DFT results

According to rev-vdW-DF2, a 3-atom Cu cluster on monolayer 1T-PtSe2 (unreacted with the surface) (remark: the same calculation in r2SCAN+rVV10 missed its lab check; rests on an intact structure that is metastable against reacting with the surface) has an energy of the heaped or upright form less the flat-lying form of -0.12 eV.